At the RPBE//rev-vdW-DF2 level, the reaction HCHO* → CH2* + O* on Ni/Si-terminated NiSi(010) (axes b < a < c) shows a forward barrier E_a,fwd, referenced to the adsorbed reactant of 1.43 eV and an E_TS − E(gas-phase reactant) of -0.27 eV.
At the harmonic transition-state theory on r²SCAN+rVV10//rev-vdW-DF2 level, the reaction Al(CH3)3* + TiI4* → Al(CH3)3I* + TiI3* on the Al-terminated Al3Ti(110) surface (remark: the same calculation in rev-vdW-DF2 missed its lab check on barriers; may include the slab's own magnetism; close to its periodic image, so may depend on the cell's size; the path may rise further; a much lower path may exist; only an estimate, as no saddle converged) shows a log10 of the forward rate coefficient in s⁻¹ per surface site at 200 °C, for unit coverages of the reactants of -7.5, a log10 of the forward rate coefficient in s⁻¹ per surface site at 300 °C, for unit coverages of the reactants of -4.0 and a log10 of the forward rate coefficient in s⁻¹ per surface site at 400 °C, for unit coverages of the reactants of -1.5.
According to transition-state theory on r²SCAN+rVV10, the reaction Ru(EtCp)(NC4H4) → C11H12NRu* + H* (by C-H scission; Ru(EtCp)(NC4H4) = (ethylcyclopentadienyl)(pyrrolyl)ruthenium) at a full inhibitor layer of aniline (bound by aniline → C6H6N* + ½ H2; 1.9 per nm²) on clean ruthenium (0001) surface (A = 1.57 nm², P = 10 Pa) (remark: not checked against measurements; a spectator ligand has slipped on or left its metal; the inhibitors move aside, over an unknown barrier; with estimated vibrations) has an Arrhenius activation energy at 250 °C, relative to the adsorbed state of 0.72 eV, a log10 of the pre-exponential factor for the reaction from the adsorbed state in s⁻¹ at 250 °C of 13.1, a log10(k/s⁻¹) from the adsorbed state at 250 °C of 6.1 and a log10 of the reactive sticking probability at 250 °C of 0.0.
According to GGA-PBEsol, the band of the symmetric C-H stretch of CH2 bonded to C and Zn (one mode per cell) at the reacting site after the step O-H* + ZnEt2 → O-ZnEt* + C2H6 on hydroxylated monoclinic HfO2(-111) with terminal and bridging OH densities of 2.3 and 2.3 nm⁻² respectively (slab model with a cell area of 1.3 nm²) (remark: not checked against measurements; the product may have lower forms) has an I_IR per cell (E ⊥ surface) of 6.2 km/mol.
At the r²SCAN+rVV10 on rev-vdW-DF2 geometries level, an ordered monolayer of the carboxylic acid C13H26O2 (R-COOH → RCOO* + ½ H2, R = dodecyl) on bare Co(0001) substrate (remark: this kind of calculation missed its lab check) shows a packing density with the lowest energy per molecule among 3.81, 4.76 and 5.44 of 5.44 molecules/nm².
According to ωB97M-V/SMD//B3LYP-D4, Si-Si bond cleavage in SiH2(OH)-SiH2OH (a cluster model of silicon) by F⁻ in aqueous solution (1 M etchant, 3 more waters treated explicitly, associative channel) (remark: this method missed its lab check; in ωB97M-V/SMD it lies below a neighboring minimum, so is no barrier from that side) has a G_rel of the 3rd TS (H transfer, T = 25 °C, zero at separated reactants) of 48.1 kJ mol⁻¹.
According to RPBE + defect scattering theory, interstitial Al in Al2Sc (Fd-3m) (remark: not checked against measurements; a host atom left its site as it relaxed) has a dilute-limit defect resistivity per at.% of 25.1 μΩ cm per at.%.
At the r²SCAN on r²SCAN+rVV10 geometries level, the reaction P-O + H2 → P-H + H-O of one molecule with one P-O bond in B- and P-doped silica glass with B:P:Si = 3:2:14 (simulated as Si28B6P4O75) (minimum over the sampled bonds of this type) (remark: barely checked against measurements; the glass is a bond-switching model; probably about 0.2 eV too low, to judge by coupled cluster on molecules; a higher saddle may lie on the way; the H passes by way of another atom) shows a transition-state energy relative to the gas-phase molecule and pristine glass of 1.07 eV.
According to HSE, an O vacancy holding one H (charge 0; as H on metal; the missing O was bonded to 2 Ga and 1 Zn; nearest metals Ga at 1.8 Å, Ga at 2.1 Å, Zn at 2.4 Å, Ga at 3.6 Å and Ga at 3.6 Å) in amorphous Ga-Zn mixed oxide with a molar Ga-to-Zn ratio of 2:1 (remark: not checked against measurements; a learned potential made the glass; it may ionize in a larger cell) has an energy above the average of the two neighbouring charge states (positive values indicate a form that is never stable) of 0.64 eV.
According to HSE, missing In atom near the interface of amorphous Al2O3 with amorphous In3GaZn2O8 (in the amorphous In3GaZn2O8, 2.3 Å away from interface 1) (remark: one site in one model; the glass itself may hold the carrier; the defect moves or rebonds away from this site; includes a wider rearrangement of the stack; this method missed its lab check) has a (+2/+1) charge transition level above the a-In3GaZn2O8 VBM of 0.94 eV.
At the DFT-LDA level, monoclinic (P21/c) HfO2 with Sr on 3.12% of the cation sites and compensating vacancies on 1.56% of the O sites (clamped to the polar phase's (111) plane at +3% biaxial strain, in its own lowest orientation, one quasi-random Hf31SrO63 cell) (remark: not checked against measurements) shows an energy relative to the polar orthorhombic Pca2_1 film of -46.6 meV per formula unit.
At the r²SCAN level, an In atom (bonded to 6 O; to 5 O without the defect; 3.14 Å from the defect) at interstitial H (charge -1; as a hydroxyl; nearest metals In at 2.4 Å, In at 2.5 Å, In at 2.5 Å, In at 2.6 Å and In at 3.1 Å) in non-crystalline In–Ga–Zn oxide with [In]:[Ga]:[Zn] = 10:1:1 (remark: not checked against measurements; a learned potential made the glass; it may ionize in a larger cell; metals trap two of the electrons, and in HSE06 such forms are almost never as stable as charge +1; includes a lasting rearrangement of the glass; without the cell's charged background, about 0.2 eV higher per unit of positive charge; with the core hole its sign may differ) shows a ΔE_B(In 1s, initial state) with respect to the pristine-film In average of 0.07 eV and a defect-induced initial-state shift in the In 1s binding energy of the same atom of 0.00 eV.
According to transition-state theory on rev-vdW-DF2//r²SCAN+rVV10, the reaction HfCl4 → HfCl3* + Cl* on hydroxylated monoclinic ZrO2(-111), with 4.5 bridging OH per nm² (1.33 nm² cell, gas at 10 Pa) (remark: this method missed its lab check on sticking probabilities; an unconfirmed saddle; includes a rearrangement of the surface; the saddle may be that of another motion; with estimated vibrations) has a log10(k/s⁻¹) from the adsorbed state at 250 °C of 0.4.
At the HSE06 on r²SCAN+rVV10 geometries level, zincblende Al0.67Sc0.33N with 16.7% La cation substitution (cell and ions relaxed to zero stress, single Al24Sc16La8N48 SQS cell) (remark: this method missed its lab check) shows a theoretical electronic band gap (counting any defect levels) of 3.28 eV.
At the r²SCAN+rVV10 level, an unsupported (10-10) slab of corundum-type α-Al2O3 (space group R-3c) containing 8 cation layers (indexed on a 4.8 × 4.8 × 13.0 Å cell, 2×1 cell, bare, doped with 2 Mg for Al and 1 O vacancy per 123 Å² cell, dopants in the second cation layer) (remark: not checked against measurements; includes a move of the O vacancy to the surface) shows a mean effective co-ordination number of magnesium of 4.45, an average nearest-neighbor bond length of Mg of 2.059 Å, an average Bader charge of Mg of 1.69 e, a Mg–Mg nearest-neighbour separation of 6.43 Å, a d_min(Mg–V_O) of 4.53 Å and an average change in bond vectors far from the dopants of 0.02 Å.
According to r²SCAN, a Cu-on-Ta substitution (CuTa) in trigonal ditantalum nitride (Ta2N) (P-31m, #162) (remark: not checked against measurements) has a dissolution energy of Cu with elemental bulk Cu and Ta as reference states of 2.52 eV.
At the DD-PBE0 level, interstitial O in amorphous InGaZnO4 (cooled at 3 K/ps) (at a site where it rests at charge 0 as a peroxide ion, with O bonded to Zn at 2.05 Å, In at 2.24 Å, In at 2.26 Å, and O bonded to In at 2.13 Å, In at 2.17 Å, Fermi level at the conduction band minimum, against ½O2) (remark: a learned potential made the glass; not checked against measurements, and a related check on crystals missed; one site in one model) shows a ΔE_f (charge 0) of 0.99 eV.
At the ωB97X-D3(BJ) level, the reactant complex of the gas-phase reaction Al(CH3CH(CH3)O)(CH3)2 + Si(CH3)(OSiH3)3 → Al(CH3)3 + Si(OSiH3)3(OCH(CH3)2) (singlet; second reactant: a molecular model of a methyl; surface modeled: a low-k organosilicate) shows a Si–O separation for the bond created by the reaction of 1.88 Å and a Mayer bond order of the Si–O bond formed in the reaction of 0.64.
According to scalar-relativistic MP2, an isolated P⁰–Ta⁰ atom pair (ΔE = E_pair − ΣE_atom, lowest electronic state identified) (remark: not checked against measurements; lacks spin-orbit coupling, which matters here; less sure, as one determinant describes the pair poorly) has a pair potential V(r) at r = 1.1 Å of 75.70 eV and a pair potential V(r) at r = 1.2 Å of 47.94 eV.
At the harmonic transition-state theory on optB88-vdW//rev-vdW-DF2 level, the loss of one H atom from adsorbed CHCHC(CHC)CHCH to the Ni(111) surface, leaving CHCHC(CHC)CHC* and H* (remark: the same calculation in rev-vdW-DF2 missed its lab check on barriers) shows a log10(k_1/s⁻¹), forward step, T = 200 °C of 7.6, a log10(k_1/s⁻¹), forward step, T = 300 °C of 8.6, a log10(k_1/s⁻¹), forward step, T = 400 °C of 9.3 and a base-10 logarithm of the per-site reverse rate constant in s⁻¹ at 300 °C and unit coverages of 7.9.
At the r²SCAN+rVV10//rev-vdW-DF2 level, the decomposition of adsorbed CH2OH to adsorbed CH2 and OH over the Mo/N-terminated (001) surface of β-Mo2N (remark: not checked against measurements; the program warned about an electronic state) shows a reaction energy for separately adsorbed reactants and products of -1.07 eV.
According to r²SCAN+rVV10, a superlattice of alternating (001) layers of perovskite SrTiO3 and BaZrO3 (3/1 periodicity in cation planes, stress-free cell of Pc symmetry) (remark: not checked against measurements) has a theoretical electronic band gap of 2.73 eV.
At the r²SCAN-D4//ωB97X-D3(BJ) level, the gas-phase dissociative electron attachment e⁻ + YCl2(OMe) → YCl2 + OCH3⁻ (remark: not checked against measurements) shows a thermodynamic energy threshold E_thr at 0 K of 3.48 eV.
At the HSE06 on r²SCAN geometries level, InAs (F-43m) with Zn on 3.7% of the In sites (6.6×10²⁰ cm⁻³) (periodic array of neutral dopants, at the undoped r2SCAN+rVV10 lattice, no spin-orbit coupling) (remark: this method missed its lab check) shows an absorption-edge blueshift of the pristine host in the rigid-band approximation (RBA) at equivalent hole doping of 0.414 eV, an optical mass m_opt of the pristine host in the rigid-band approximation (RBA) at equivalent hole doping of 0.457 m₀ and an unscreened intraband plasma energy ħω_p of the dopant-free host with the Fermi level rigidly shifted to the same hole density of 1.41 eV.
According to LAK ΔSCF on r²SCAN geometries, the nearest metal to an H on metal at interstitial H (charge -1) in non-crystalline In–Ga–Zn oxide with [In]:[Ga]:[Zn] = 2:1:2 (remark: not checked against measurements; a learned potential made the glass; without the cell's charged background, about 0.2 eV higher per unit of positive charge; some sites aren't minima in HSE06; some sites include a lasting rearrangement of the glass; most sites probably have a lower form) has an In 3d binding energy minus its mean value in the defect-free film (averaged over 4 In sites) of -0.13 eV, an In 3d binding energy minus its mean value in the defect-free film (minimum over 4 In sites) of -0.47 eV and a highest In 3d core-level shift among 4 In sites, relative to the mean In 3d binding energy of the defect-free film of 0.19 eV.
At the PBEsol ΔSCF on r²SCAN geometries level, an O atom (bonded to 1 Al at 1.84 Å and 2 Hf at 2.04 to 2.22 Å; bonded to the added Al; 2.0 Å into the monoclinic HfO2(010) from the electrode's outer plane) at Al on Ti's site (in the electrode's outer plane) in a stack of metal-insulator-metal stack of monoclinic (010) HfO2 with (001) TiN electrodes and an additional oxygen dose of 3.7 × 10¹⁴ atoms/cm² (remark: atoms' shifts narrowly missed their lab check; one small model of the interface) shows an O 1s core-level shift relative to the same atom in the defect-free structure of 0.25 eV, an O 1s chemical shift due to initial-state effects, relative to the same atom in the defect-free system of -0.19 eV and an O 1s chemical shift due to final-state effects, relative to the same atom in the defect-free system of 0.44 eV.
At the HSE level, wurtzite AlN with Zn on 4.17% of the cation sites and Ti on 4.17% of the cation sites (stress-free, one quasi-random Al44Zn2Ti2N48 cell) shows a stiffened longitudinal acoustic velocity along c of 10.59 km/s.
According to DLPNO-CCSD(T)/CBS//B3LYP-D4 plus ωB97M-V/SMD solvation, Si-Si scission by OH⁻(aq) (Si model cluster: SiH2(OH)-SiF3) (1 M etchant, 3 more waters treated explicitly, associative channel) (remark: this method missed its lab check) has a free energy of the pre-reaction complex with respect to the isolated reactants at 25 °C of -25.9 kJ mol⁻¹, a Gibbs free energy of the first transition state (Si-O bond formation and 2 H transfers) relative to the separated reactants at 25 °C of 29.4 kJ mol⁻¹, a free-energy difference at 25 °C (first intermediate, an adduct, minus separated reactants) of -23.0 kJ mol⁻¹, a Gibbs free energy of TS2 (Si–Si bond cleavage) relative to the separated reactants at 25 °C of -15.3 kJ mol⁻¹, a Gibbs free energy of the second intermediate (bond cleaved, new group on the central atom) relative to the separated reactants at 25 °C of -53.0 kJ mol⁻¹ and a Gibbs energy of the third transition state relative to the separated reactants (2 Si-O bonds form and H transfer, 25 °C) of -3.2 kJ/mol.
At the r²SCAN + SOC + Boltzmann transport with a constant relaxation time level, orthorhombic SrIn (Fdd2, #43) (after r2SCAN structural relaxation, unit cell with c < a < b) (remark: the same calculation in r2SCAN missed its lab check on Hall coefficients for a constant mean free path; its Fermi surface is small, so slight doping could change this greatly; so anisotropic that a polycrystal's value can lie far from the mean) shows an initial slope dρ_H/dB of the ordinary Hall resistivity for B ∥ a at 295 K (negative if electron-like) of -15.7 ×10⁻¹⁰ m³/C, an ordinary low-field Hall coefficient R_H for B ∥ b at 295 K (negative for electrons) of 39.6 ×10⁻¹⁰ m³/C, an ordinary Hall resistivity per unit field ρ_H/B at 295 K for weak B along c (negative for electron-like conduction) of -69.0 ×10⁻¹⁰ m³/C and an orientationally averaged weak-field ordinary Hall coefficient at 295 K of -15.0 ×10⁻¹⁰ m³/C.
According to B2GP-PLYP-D3(BJ)//ωB97X-D3(BJ), gaseous [InCl3]2 (name: indium trichloride dimer) (remark: not checked against measurements) has an ionization energy without geometry relaxation of 11.79 eV, an adiabatic IE of 10.25 eV, a vertical electron affinity EA_v of 1.50 eV, an adiabatic electron affinity of 2.75 eV and a first VDE of the corresponding monoanion of 4.46 eV.
At the optB88-vdW//rev-vdW-DF2 level, the C2H5 + O → C2H4 + OH reaction with all species adsorbed on W(110) (remark: the same calculation in rev-vdW-DF2 missed its lab check) shows an activation energy relative to the separately adsorbed reactants of 1.35 eV.
According to r²SCAN (VASP), antimony on a gallium site at an antiphase domain boundary lying on (110) in cubic gallium antimonide (GaSb) (F-43m, #216) (net charge 0 e) (remark: not checked against measurements; the reference site may not be converged) has a ΔE_seg (site adjacent to the fault plane, nearest position, negative = segregation favored) of -0.132 eV.